scalar-relativistic r²SCAN gives an isolated pair of neutral I and Pt atoms (lowest electronic state found) an energy of the next electron configuration found above the lowest (0.4 Å apart) of 0.59 eV, an energy of the next electron configuration found above the lowest (0.5 Å apart) of 0.62 eV, an energy of the next electron configuration found above the lowest (0.6 Å apart) of 0.29 eV, an energy of the next electron configuration found above the lowest (0.7 Å apart) of 0.35 eV, an energy of the next electron configuration found above the lowest (0.8 Å apart) of 0.18 eV and an energy of the next electron configuration found above the lowest (0.9 Å apart) of 0.70 eV. scalar-relativistic r²SCAN predicts that a free pair of neutral strontium and mercury atoms (lowest electronic state found) has an energy of the next electron configuration found above the lowest (0.35 Å apart) of 0.42 eV, an energy of the next electron configuration found above the lowest (0.45 Å apart) of 0.75 eV, an energy of the next electron configuration found above the lowest (0.5 Å apart) of 0.16 eV, an energy of the next electron configuration found above the lowest (0.6 Å apart) of 0.47 eV, an energy of the next electron configuration found above the lowest (0.7 Å apart) of 0.52 eV and an energy of the next electron configuration found above the lowest (1.4 Å apart) of 0.88 eV. scalar-relativistic r²SCAN gives an isolated pair of neutral Mg and Si atoms (lowest electronic state found) an energy of the next electron configuration found above the lowest (0.9 Å apart) of 0.43 eV, an energy of the next electron configuration found above the lowest (1 Å apart) of 0.47 eV, an energy of the next electron configuration found above the lowest (1.1 Å apart) of 0.53 eV, an energy of the next electron configuration found above the lowest (1.2 Å apart) of 0.64 eV, an energy of the next electron configuration found above the lowest (1.3 Å apart) of 0.60 eV and an energy of the next electron configuration found above the lowest (1.4 Å apart) of 0.33 eV. scalar-relativistic r²SCAN predicts that a free pair of neutral boron and manganese atoms (lowest electronic state found) has an energy of the next electron configuration found above the lowest (1.4 Å apart) of 0.24 eV, an energy of the next electron configuration found above the lowest (1.5 Å apart) of 0.02 eV and an energy of the next electron configuration found above the lowest (1.6 Å apart) of 0.95 eV. scalar-relativistic r²SCAN predicts that a free pair of neutral sodium and molybdenum atoms (lowest electronic state found) has an energy of the next electron configuration found above the lowest (2.2 Å apart) of 0.75 eV, an energy of the next electron configuration found above the lowest (2.4 Å apart) of 0.72 eV and an energy of the next electron configuration found above the lowest (2.6 Å apart) of 0.68 eV. scalar-relativistic r²SCAN gives a free pair of neutral bromine and barium atoms (lowest electronic state found) an energy of the next electron configuration found above the lowest (0.35 Å apart) of 0.96 eV, an energy of the next electron configuration found above the lowest (0.45 Å apart) of 0.76 eV, an energy of the next electron configuration found above the lowest (0.5 Å apart) of 0.68 eV, an energy of the next electron configuration found above the lowest (0.6 Å apart) of 0.57 eV, an energy of the next electron configuration found above the lowest (0.7 Å apart) of 0.28 eV and an energy of the next electron configuration found above the lowest (0.9 Å apart) of 0.81 eV. scalar-relativistic r²SCAN predicts that a free pair of neutral oxygen and sodium atoms (lowest electronic state found) has an energy of the next electron configuration found above the lowest (1.6 Å apart) of 0.58 eV. scalar-relativistic r²SCAN predicts that an isolated pair of neutral He and Ga atoms (lowest electronic state found) has an energy of the next electron configuration found above the lowest (0.2 Å apart) of 0.85 eV, an energy of the next electron configuration found above the lowest (0.25 Å apart) of 0.72 eV, an energy of the next electron configuration found above the lowest (0.3 Å apart) of 0.67 eV, an energy of the next electron configuration found above the lowest (0.35 Å apart) of 0.64 eV, an energy of the next electron configuration found above the lowest (0.4 Å apart) of 0.58 eV and an energy of the next electron configuration found above the lowest (0.45 Å apart) of 0.46 eV. scalar-relativistic r²SCAN gives an isolated pair of neutral Cs and Re atoms (lowest electronic state found) an energy of the next electron configuration found above the lowest (0.4 Å apart) of 0.15 eV, an energy of the next electron configuration found above the lowest (0.6 Å apart) of 0.02 eV, an energy of the next electron configuration found above the lowest (0.7 Å apart) of 0.31 eV, an energy of the next electron configuration found above the lowest (1.2 Å apart) of 0.24 eV, an energy of the next electron configuration found above the lowest (1.3 Å apart) of 0.94 eV and an energy of the next electron configuration found above the lowest (1.4 Å apart) of 0.55 eV. scalar-relativistic r²SCAN predicts that a free pair of neutral beryllium and niobium atoms (lowest electronic state found) has an energy of the next electron configuration found above the lowest (2 Å apart) of 0.27 eV and an energy of the next electron configuration found above the lowest (2.2 Å apart) of 0.03 eV. scalar-relativistic r²SCAN predicts that a free pair of neutral sodium and manganese atoms (lowest electronic state found) has an energy of the next electron configuration found above the lowest (0.15 Å apart) of 0.54 eV, an energy of the next electron configuration found above the lowest (0.25 Å apart) of 0.94 eV, an energy of the next electron configuration found above the lowest (0.3 Å apart) of 0.07 eV, an energy of the next electron configuration found above the lowest (0.6 Å apart) of 0.78 eV, an energy of the next electron configuration found above the lowest (0.7 Å apart) of 0.74 eV and an energy of the next electron configuration found above the lowest (1 Å apart) of 0.26 eV. scalar-relativistic r²SCAN gives a free pair of neutral gallium and barium atoms (lowest electronic state found) an energy of the next electron configuration found above the lowest (0.8 Å apart) of 0.15 eV, an energy of the next electron configuration found above the lowest (0.9 Å apart) of 0.59 eV, an energy of the next electron configuration found above the lowest (1 Å apart) of 0.86 eV, an energy of the next electron configuration found above the lowest (1.1 Å apart) of 0.95 eV, an energy of the next electron configuration found above the lowest (1.6 Å apart) of 0.99 eV and an energy of the next electron configuration found above the lowest (1.8 Å apart) of 0.71 eV. scalar-relativistic r²SCAN gives a free pair of neutral osmium and platinum atoms (lowest electronic state found) an energy of the next electron configuration found above the lowest (0.5 Å apart) of 0.27 eV, an energy of the next electron configuration found above the lowest (0.6 Å apart) of 0.30 eV, an energy of the next electron configuration found above the lowest (0.7 Å apart) of 0.03 eV, an energy of the next electron configuration found above the lowest (0.8 Å apart) of 0.23 eV, an energy of the next electron configuration found above the lowest (0.9 Å apart) of 0.28 eV and an energy of the next electron configuration found above the lowest (1 Å apart) of 0.06 eV. scalar-relativistic r²SCAN gives a free pair of neutral scandium and xenon atoms (lowest electronic state found) an energy of the next electron configuration found above the lowest (1.3 Å apart) of 0.11 eV, an energy of the next electron configuration found above the lowest (1.4 Å apart) of 0.14 eV, an energy of the next electron configuration found above the lowest (1.5 Å apart) of 0.25 eV, an energy of the next electron configuration found above the lowest (1.6 Å apart) of 0.29 eV, an energy of the next electron configuration found above the lowest (1.8 Å apart) of 0.15 eV and an energy of the next electron configuration found above the lowest (2 Å apart) of 0.03 eV. scalar-relativistic r²SCAN gives a free pair of neutral chromium and lanthanum atoms (lowest electronic state found) an energy of the next electron configuration found above the lowest (0.4 Å apart) of 0.96 eV, an energy of the next electron configuration found above the lowest (0.5 Å apart) of 0.75 eV, an energy of the next electron configuration found above the lowest (0.6 Å apart) of 0.38 eV, an energy of the next electron configuration found above the lowest (1.2 Å apart) of 0.65 eV, an energy of the next electron configuration found above the lowest (1.5 Å apart) of 0.71 eV and an energy of the next electron configuration found above the lowest (1.8 Å apart) of 0.66 eV. scalar-relativistic r²SCAN predicts that an isolated pair of neutral H and Hg atoms (lowest electronic state found) has an energy of the next electron configuration found above the lowest (0.3 Å apart) of 0.31 eV, an energy of the next electron configuration found above the lowest (0.35 Å apart) of 0.39 eV, an energy of the next electron configuration found above the lowest (0.4 Å apart) of 0.46 eV, an energy of the next electron configuration found above the lowest (0.45 Å apart) of 0.49 eV, an energy of the next electron configuration found above the lowest (0.5 Å apart) of 0.52 eV and an energy of the next electron configuration found above the lowest (0.6 Å apart) of 0.58 eV. scalar-relativistic r²SCAN predicts that a free pair of neutral zinc and lutetium atoms (lowest electronic state found) has an energy of the next electron configuration found above the lowest (2.6 Å apart) of 0.45 eV and an energy of the next electron configuration found above the lowest (2.8 Å apart) of 0.30 eV. scalar-relativistic r²SCAN gives a free pair of neutral helium and indium atoms (lowest electronic state found) an energy of the next electron configuration found above the lowest (0.2 Å apart) of 0.99 eV, an energy of the next electron configuration found above the lowest (0.25 Å apart) of 0.61 eV, an energy of the next electron configuration found above the lowest (0.3 Å apart) of 0.24 eV, an energy of the next electron configuration found above the lowest (0.35 Å apart) of 0.11 eV, an energy of the next electron configuration found above the lowest (0.4 Å apart) of 0.11 eV and an energy of the next electron configuration found above the lowest (0.45 Å apart) of 0.15 eV. scalar-relativistic r²SCAN gives a free pair of neutral tungsten and lead atoms (lowest electronic state found) an energy of the next electron configuration found above the lowest (1.4 Å apart) of 0.21 eV, an energy of the next electron configuration found above the lowest (1.5 Å apart) of 0.45 eV, an energy of the next electron configuration found above the lowest (1.6 Å apart) of 0.40 eV, an energy of the next electron configuration found above the lowest (1.8 Å apart) of 0.96 eV, an energy of the next electron configuration found above the lowest (2 Å apart) of 0.54 eV and an energy of the next electron configuration found above the lowest (2.2 Å apart) of 0.08 eV. scalar-relativistic r²SCAN gives a free pair of neutral ruthenium and gold atoms (lowest electronic state found) an energy of the next electron configuration found above the lowest (0.9 Å apart) of 0.81 eV, an energy of the next electron configuration found above the lowest (1.3 Å apart) of 0.84 eV, an energy of the next electron configuration found above the lowest (1.4 Å apart) of 0.94 eV, an energy of the next electron configuration found above the lowest (1.5 Å apart) of 0.97 eV, an energy of the next electron configuration found above the lowest (1.6 Å apart) of 0.69 eV and an energy of the next electron configuration found above the lowest (1.8 Å apart) of 0.02 eV. scalar-relativistic r²SCAN predicts that a free pair of neutral potassium and ruthenium atoms (lowest electronic state found) has an energy of the next electron configuration found above the lowest (0.3 Å apart) of 0.72 eV, an energy of the next electron configuration found above the lowest (0.35 Å apart) of 0.16 eV, an energy of the next electron configuration found above the lowest (1 Å apart) of 0.75 eV, an energy of the next electron configuration found above the lowest (1.1 Å apart) of 0.24 eV, an energy of the next electron configuration found above the lowest (1.2 Å apart) of 0.72 eV and an energy of the next electron configuration found above the lowest (1.3 Å apart) of 0.27 eV. scalar-relativistic r²SCAN predicts that an isolated pair of neutral Y and Sb atoms (lowest electronic state found) has an energy of the next electron configuration found above the lowest (0.3 Å apart) of 0.01 eV, an energy of the next electron configuration found above the lowest (0.35 Å apart) of 0.60 eV, an energy of the next electron configuration found above the lowest (0.4 Å apart) of 0.17 eV, an energy of the next electron configuration found above the lowest (0.5 Å apart) of 0.90 eV, an energy of the next electron configuration found above the lowest (0.6 Å apart) of 0.10 eV and an energy of the next electron configuration found above the lowest (0.7 Å apart) of 0.85 eV. scalar-relativistic r²SCAN predicts that an isolated pair of neutral As and Hg atoms (lowest electronic state found) has an energy of the next electron configuration found above the lowest (0.35 Å apart) of 0.61 eV, an energy of the next electron configuration found above the lowest (0.45 Å apart) of 0.57 eV, an energy of the next electron configuration found above the lowest (1 Å apart) of 0.17 eV, an energy of the next electron configuration found above the lowest (1.8 Å apart) of 0.97 eV, an energy of the next electron configuration found above the lowest (2 Å apart) of 0.43 eV and an energy of the next electron configuration found above the lowest (2.2 Å apart) of 0.02 eV. scalar-relativistic r²SCAN gives a free pair of neutral antimony and lanthanum atoms (lowest electronic state found) an energy of the next electron configuration found above the lowest (0.35 Å apart) of 0.21 eV, an energy of the next electron configuration found above the lowest (0.6 Å apart) of 0.04 eV, an energy of the next electron configuration found above the lowest (0.7 Å apart) of 0.04 eV, an energy of the next electron configuration found above the lowest (0.8 Å apart) of 0.02 eV, an energy of the next electron configuration found above the lowest (0.9 Å apart) of 0.42 eV and an energy of the next electron configuration found above the lowest (1 Å apart) of 0.44 eV. scalar-relativistic r²SCAN predicts that a free pair of neutral gallium and cadmium atoms (lowest electronic state found) has an energy of the next electron configuration found above the lowest (1.5 Å apart) of 0.10 eV, an energy of the next electron configuration found above the lowest (1.6 Å apart) of 0.34 eV, an energy of the next electron configuration found above the lowest (1.8 Å apart) of 0.77 eV, an energy of the next electron configuration found above the lowest (2.4 Å apart) of 0.77 eV and an energy of the next electron configuration found above the lowest (2.6 Å apart) of 0.54 eV. scalar-relativistic r²SCAN predicts that a free pair of neutral strontium and technetium atoms (lowest electronic state found) has an energy of the next electron configuration found above the lowest (1.8 Å apart) of 0.41 eV, an energy of the next electron configuration found above the lowest (2 Å apart) of 0.51 eV, an energy of the next electron configuration found above the lowest (2.2 Å apart) of 0.66 eV and an energy of the next electron configuration found above the lowest (2.4 Å apart) of 0.46 eV. scalar-relativistic r²SCAN predicts that an isolated pair of neutral Ar and Hf atoms (lowest electronic state found) has an energy of the next electron configuration found above the lowest (0.7 Å apart) of 0.09 eV, an energy of the next electron configuration found above the lowest (0.8 Å apart) of 0.37 eV, an energy of the next electron configuration found above the lowest (0.9 Å apart) of 0.81 eV, an energy of the next electron configuration found above the lowest (1 Å apart) of 0.01 eV, an energy of the next electron configuration found above the lowest (1.1 Å apart) of 0.46 eV and an energy of the next electron configuration found above the lowest (1.2 Å apart) of 0.63 eV. scalar-relativistic r²SCAN gives a homonuclear pair of neutral rubidium atoms in isolation (lowest electronic state found) an energy of the next electron configuration found above the lowest (0.35 Å apart) of 0.77 eV, an energy of the next electron configuration found above the lowest (0.4 Å apart) of 0.89 eV, an energy of the next electron configuration found above the lowest (0.45 Å apart) of 0.85 eV, an energy of the next electron configuration found above the lowest (0.9 Å apart) of 0.65 eV, an energy of the next electron configuration found above the lowest (1 Å apart) of 0.35 eV and an energy of the next electron configuration found above the lowest (1.1 Å apart) of 0.02 eV. scalar-relativistic r²SCAN predicts that a free pair of neutral beryllium and titanium atoms (lowest electronic state found) has an energy of the next electron configuration found above the lowest (0.1 Å apart) of 0.22 eV, an energy of the next electron configuration found above the lowest (0.125 Å apart) of 0.23 eV, an energy of the next electron configuration found above the lowest (0.2 Å apart) of 0.24 eV, an energy of the next electron configuration found above the lowest (0.25 Å apart) of 0.01 eV, an energy of the next electron configuration found above the lowest (0.3 Å apart) of 0.20 eV and an energy of the next electron configuration found above the lowest (0.35 Å apart) of 0.60 eV. scalar-relativistic r²SCAN gives a free pair of neutral krypton and ruthenium atoms (lowest electronic state found) (remark: the basis may hold a barely bound electron too tightly) an energy of the next electron configuration found above the lowest (0.35 Å apart) of 0.76 eV. scalar-relativistic r²SCAN gives an isolated pair of neutral Kr and In atoms (lowest electronic state found) an energy of the next electron configuration found above the lowest (0.3 Å apart) of 0.75 eV, an energy of the next electron configuration found above the lowest (0.35 Å apart) of 0.34 eV, an energy of the next electron configuration found above the lowest (0.45 Å apart) of 0.46 eV, an energy of the next electron configuration found above the lowest (0.5 Å apart) of 0.86 eV, an energy of the next electron configuration found above the lowest (0.6 Å apart) of 0.04 eV and an energy of the next electron configuration found above the lowest (0.7 Å apart) of 0.32 eV. scalar-relativistic r²SCAN gives a free pair of neutral sodium and bromine atoms (lowest electronic state found) an energy of the next electron configuration found above the lowest (0.3 Å apart) of 0.08 eV and an energy of the next electron configuration found above the lowest (0.35 Å apart) of 0.63 eV.